DFT results

With PBEsol on r2SCAN+rVV10 geometries, we obtain for (0001)-oriented wurtzite AlN between short-circuited (110)-oriented CoSi2 electrodes (CaF₂-structure CoSi2 strained onto a film of 8 cation planes, atomically abrupt contacts, single-domain state) (remark: not checked against measurements) an out-of-plane internal field E_int in the film (positive if parallel to the polarization) of 5.8 MV/cm.

Calculations on (0001)-oriented wurtzite AlN between short-circuited (110)-oriented IrAl electrodes (8 cation planes in the film, lattice mismatch taken up by straining the CsCl-type IrAl, sharp-interface monodomain model) with RPBE on r2SCAN+rVV10 geometries (remark: not checked against measurements; the electrode is strained by up to 5.8%; sensitive to the k-mesh) yield an out-of-plane internal field E_int in the film (positive if parallel to the polarization) of 0.2 MV/cm.

With LDA on r2SCAN+rVV10 geometries, we obtain for a wurtzite Al0.67Sc0.33N(0001) capacitor with short-circuited Al(111) electrodes (8 cation planes thick, ordered alloy with zigzag chains of the rarer cation, fcc Al strained to fit the film, abrupt single-domain model, with 1/3 H added for each outermost cation at its top interface, polarized toward the top interface) (remark: not checked against measurements; an electrode reconstructed) an out-of-plane internal field E_int in the film (positive if parallel to the polarization) of 0.1 MV/cm.

With RPBE on r2SCAN+rVV10 geometries, we obtain for a short-circuited SrVO3(001)/HfO2(001)/SrVO3(001) capacitor with a polar Pca2_1 film and SrO-terminated electrodes (8 cation planes thick, cubic perovskite SrVO3 strained to fit the film, abrupt single-domain model, polarization counted from cubic fluorite) (remark: not checked against measurements; the electrode is strained by up to 7.2%; sensitive to spin) an out-of-plane internal field E_int in the film (positive if parallel to the polarization) of 3.1 MV/cm.

Calculations on the TiN/o-Hf0.5Zr0.5O2/TiN stack in short circuit ((001)-oriented Pca2_1 film, Ti-terminated (111) electrodes) (8 cation planes thick, ordered alloy, rock-salt TiN strained to fit the film, abrupt single-domain model, polarization counted from cubic fluorite, with Ti in place of all the outermost cations at its top interface, polarized away from the top interface) with LDA on r2SCAN+rVV10 geometries (remark: not checked against measurements; the film became distorted at an interface) yield an out-of-plane internal field E_int in the film (positive if parallel to the polarization) of -4.3 MV/cm.

With PBEsol on r2SCAN+rVV10 geometries, we obtain for a wurtzite Al0.67Sc0.33N(0001) capacitor with short-circuited Pt(111) electrodes (8 cation planes thick, ordered alloy with zigzag chains of the rarer cation, at -1% biaxial strain, fcc Pt strained to fit the film, abrupt single-domain model) (remark: not checked against measurements) an out-of-plane internal field E_int in the film (positive if parallel to the polarization) of 1.9 MV/cm.

With PBEsol on r2SCAN+rVV10 geometries, we obtain for a shorted capacitor of polar (Pca21) Hf0.5Zr0.5O2 (001) between N-ended MoN(0001) electrodes (8 cation planes thick, ordered alloy, NiAs-type MoN strained to fit the film, abrupt single-domain model, polarization counted from cubic fluorite) (remark: not checked against measurements; the electrode is strained by up to 8.1%; an electrode reconstructed) an out-of-plane internal field E_int in the film (positive if parallel to the polarization) of 2.0 MV/cm.

Calculations on a shorted capacitor of wurtzite Al0.75Sc0.25N (0001) between N-ended ZrN(111) electrodes (8 cation planes thick, ordered alloy with zigzag chains of the rarer cation, rock-salt ZrN strained to fit the film, single domain) with r2SCAN+rVV10 (remark: not checked against measurements; an electrode reconstructed; an interface reacted) yield an out-of-plane internal field E_int in the film (positive if parallel to the polarization) of -3.2 MV/cm.

With LDA on r2SCAN+rVV10 geometries, we obtain for a shorted capacitor of polar (Pca21) Hf0.5Zr0.5O2 (001) between W(110) electrodes (8 cation planes thick, ordered alloy, bcc W strained to fit the film, abrupt single-domain model, polarization counted from cubic fluorite, with 1/6 O added for each outermost cation at its top interface, polarized away from the top interface) (remark: not checked against measurements) an out-of-plane internal field E_int in the film (positive if parallel to the polarization) of 1.4 MV/cm.

With r2SCAN+rVV10, we obtain for a short-circuited capacitor of tetragonal P4mm BaTiO3(001) with TiC(001) electrodes (16 cation planes thick, ending in TiO2 below and BaO above, rock-salt TiC strained to fit the film, abrupt single-domain model, polarized away from the top interface) (remark: not checked against measurements; the electrode is strained by up to 8.2%; sensitive to the k-mesh; carriers spilled into the film in r2SCAN+rVV10, so barriers and fields reflect a pinned band edge, not the interface) an out-of-plane internal field E_int in the film (positive if parallel to the polarization) of 0.1 MV/cm.

With TASK on r2SCAN+rVV10 geometries, we obtain for a shorted capacitor of wurtzite AlN (0001) between Ti-ended TiN(111) electrodes (8 cation planes thick, rock-salt TiN strained to fit the film, abrupt single-domain model) (remark: not checked against measurements; sensitive to spin) an out-of-plane internal field E_int in the film (positive if parallel to the polarization) of 3.0 MV/cm.

With LDA on r2SCAN+rVV10 geometries, we obtain for a hexagonal wurtzite Al0.67Sc0.33N(0001) slab between the Co-terminated (001) surfaces of two CoAl electrodes shorted together (t = 8 cation layers, ordered zigzag chains of minority cations, CoAl (CsCl type) strained to film, monodomain, abrupt interfaces) (remark: not checked against measurements; sensitive to spin; a band edge may be pinned at the Fermi level) an out-of-plane internal field E_int in the film (positive if parallel to the polarization) of -6.0 MV/cm.

Calculations on a tetragonal PbTiO3(001) thin film (space group P4mm) with iridium (001) top and bottom electrodes shorted together (17 cation planes thick, ending in TiO2, fcc Ir strained to fit the film, abrupt single-domain model) with PBEsol on r2SCAN+rVV10 geometries (remark: not checked against measurements; carriers spilled into the film in r2SCAN+rVV10, so barriers and fields reflect a pinned band edge, not the interface) yield an out-of-plane internal field E_int in the film (positive if parallel to the polarization) of -2.2 MV/cm.

With RPBE on r2SCAN+rVV10 geometries, we obtain for the TiC/o-Hf0.5Zr0.5O2/TiC stack in short circuit ((001)-oriented Pca2_1 film, C-terminated (111) electrodes) (8 cation planes thick, ordered alloy, rock-salt TiC strained to fit the film, single domain, polarization counted from cubic fluorite) (remark: not checked against measurements; an electrode reconstructed; an interface reacted) an out-of-plane internal field E_int in the film (positive if parallel to the polarization) of 1.2 MV/cm.

Calculations on a hexagonal wurtzite Al0.67Sc0.33N(0001) slab between the Rh-terminated (001) surfaces of two RhAl electrodes shorted together (t = 8 cation layers, ordered zigzag chains of minority cations, RhAl (CsCl type) strained to film, monodomain, abrupt interfaces) with LDA on r2SCAN+rVV10 geometries (remark: not checked against measurements; the electrode is strained by up to 5.3%) yield an out-of-plane internal field E_int in the film (positive if parallel to the polarization) of -4.9 MV/cm.

With PBEsol on r2SCAN+rVV10 geometries, we obtain for the WN/o-ZrO2/WN stack in short circuit ((001)-oriented Pca2_1 film, W-terminated (0001) electrodes) (single-domain film of 8 cation layers, sharp interfaces, WN (NiAs structure) strained to the film lattice, P relative to cubic fluorite) (remark: not checked against measurements; the electrode is strained by up to 6.8%) an out-of-plane internal field E_int in the film (positive if parallel to the polarization) of -0.2 MV/cm.

Calculations on the ZrN/o-HfO2/ZrN stack in short circuit ((001)-oriented Pca2_1 film, N-terminated (111) electrodes) (8-cation-layer film, NaCl-type ZrN coherently strained to it, single domain, atomically abrupt interfaces, cubic fluorite as the polarization reference) with RPBE on r2SCAN+rVV10 geometries (remark: not checked against measurements; the electrode is strained by up to 6.9%; an electrode reconstructed) yield an out-of-plane internal field E_int in the film (positive if parallel to the polarization) of 6.6 MV/cm.

With PBEsol on r2SCAN+rVV10 geometries, we obtain for a polar orthorhombic HfO2(111) thin film (space group Pca2_1) with rhodium (111) top and bottom electrodes shorted together (6 cation layers thick, fcc Rh strained to match the film, abrupt interfaces, single domain, polarization referenced to cubic fluorite) (remark: not checked against measurements) an out-of-plane internal field E_int in the film (positive if parallel to the polarization) of 0.7 MV/cm.

Calculations on a tetragonal PbTiO3(001) thin film (space group P4mm) with platinum (001) top and bottom electrodes shorted together (17 cation planes thick, ending in PbO, fcc Pt strained to fit the film, abrupt single-domain model, with Ca in place of all the outermost cations at its top interface, polarized away from the top interface) with r2SCAN+rVV10 (remark: not checked against measurements) yield an out-of-plane internal field E_int in the film (positive if parallel to the polarization) of -1.7 MV/cm.

Calculations on a P4mm BaTiO3(001) slab between two SrO-terminated SrRuO3(001) electrodes held at the same potential (single-domain TiO2-terminated slab at -1% biaxial misfit strain, 17 cation layers thick, cubic perovskite SrRuO3 constrained to the slab's in-plane lattice, abrupt contacts) with r2SCAN+rVV10 (remark: not checked against measurements; sensitive to spin; a band edge is near the Fermi level in r2SCAN+rVV10, so carriers may spill into the film) yield an out-of-plane internal field E_int in the film (positive if parallel to the polarization) of -3.1 MV/cm.

With PBEsol on r2SCAN+rVV10 geometries, we obtain for a tetragonal PbZr0.5Ti0.5O3(001) thin film (space group P4mm) with aluminum (001) top and bottom electrodes shorted together (17 cation planes thick, ending in (Zr,Ti)O2, ordered alloy, fcc Al strained to fit the film, abrupt single-domain model) (remark: not checked against measurements; carriers spilled into the film in r2SCAN+rVV10, so barriers and fields reflect a pinned band edge, not the interface) an out-of-plane internal field E_int in the film (positive if parallel to the polarization) of 2.0 MV/cm.

Calculations on a tetragonal BaTiO3(001) thin film (space group P4mm) with iron (001) top and bottom electrodes shorted together (TiO2-terminated film of 17 cation planes, bcc Fe electrodes coherently strained to the film, sharp interfaces, monodomain) with PBEsol on r2SCAN+rVV10 geometries (remark: not checked against measurements; carriers spilled into the film in r2SCAN+rVV10, so barriers and fields reflect a pinned band edge, not the interface) yield an out-of-plane internal field E_int in the film (positive if parallel to the polarization) of -0.9 MV/cm.

With TASK on r2SCAN+rVV10 geometries, we obtain for a shorted capacitor of tetragonal (P4mm) KNbO3 (001) between NbO2-ended SrNbO3(001) electrodes (17 cation planes thick, ending in KO, cubic perovskite SrNbO3 strained to fit the film, abrupt single-domain model, polarity named as it started) (remark: not checked against measurements; the film lost most of its polarization as it relaxed; sensitive to the k-mesh; carriers spilled into the film in r2SCAN+rVV10, so barriers and fields reflect a pinned band edge, not the interface; rough, as the potential in the film isn't linear) an out-of-plane internal field E_int in the film (positive if parallel to the polarization) of 0.1 MV/cm.

With LDA on r2SCAN+rVV10 geometries, we obtain for a shorted ZrO2-based FeCAP (Pca21 phase, (001) orientation) with CoSi2(001) electrodes terminated by cobalt (ferroelectric: 8 cation layers, single domain, electrodes: fluorite-type CoSi2 strained to the ferroelectric, interfaces: abrupt, polarization reference: cubic fluorite) (remark: not checked against measurements) an out-of-plane internal field E_int in the film (positive if parallel to the polarization) of 5.7 MV/cm.